{"formula": "FeVO4", "sg": "Cmcm", "xc": "DFT (PBEsol)", "longest V–neighbour distance in the first coordination sphere [Å]": 1.771}
{"formula": "WVO4", "sg": "Cmmm", "case": "(001) biaxial strain, ε = +1%", "xc": "DFT-LDA", "longest V–neighbour distance in the first coordination sphere [Å]": 1.927, "out-of-plane strain normal to (001) [%]": -0.790}
{"formula": "VMoGe4", "sg": "P2_1/m", "case": "-3% [100] uniaxial strain", "xc": "DFT (PBEsol)", "longest V–neighbour distance in the first coordination sphere [Å]": 2.880, "mean transverse normal strain [%]": 0.850}
{"formula": "TiV2NbO8", "sg": "C2/m", "case": "-1% biaxial strain in the (010) plane", "xc": "DFT (PBE)", "longest V–neighbour distance in the first coordination sphere [Å]": 1.984, "out-of-plane strain normal to (010) [%]": 0.673}
{"formula": "VOF3", "sg": "P2_1/c", "case": "(010) biaxial strain, ε = +0.75%", "xc": "PBE+D3(BJ)", "longest V–neighbour distance in the first coordination sphere [Å]": 1.884, "out-of-plane strain normal to (010) [%]": -0.449}
{"formula": "NbWV2O8", "sg": "P2/m", "case": "+2% uniaxial strain along [100]", "xc": "DFT (PBE)", "longest V–neighbour distance in the first coordination sphere [Å]": 2.029, "mean transverse normal strain [%]": -0.775}
{"formula": "α-V2O5", "xc": "r2SCAN meta-GGA", "longest V–neighbour distance in the first coordination sphere [Å]": 2.031}
{"formula": "Hf2TiVO8", "sg": "Cm", "case": "(001) biaxial strain, ε = +3.6%", "xc": "DFT (PBEsol)", "longest V–neighbour distance in the first coordination sphere [Å]": 1.667, "out-of-plane strain normal to (001) [%]": -1.945}
{"formula": "VNbO4", "sg": "Cmmm", "case": "(010) biaxial strain, ε = +3%", "xc": "DFT (PBEsol)", "longest V–neighbour distance in the first coordination sphere [Å]": 2.026, "out-of-plane strain normal to (010) [%]": -1.375}
{"formula": "V2TaNbO8", "sg": "Immm", "xc": "DFT (PBE)", "longest V–neighbour distance in the first coordination sphere [Å]": 2.037}
{"formula": "VRuO4", "sg": "Cmmm", "xc": "DFT (PBE)", "longest V–neighbour distance in the first coordination sphere [Å]": 1.909}
{"formula": "V2H", "sg": "C222", "case": "(100) biaxial strain, ε = -2.4%", "xc": "r2SCAN meta-GGA", "longest V–neighbour distance in the first coordination sphere [Å]": 1.751, "out-of-plane strain normal to (100) [%]": 2.350}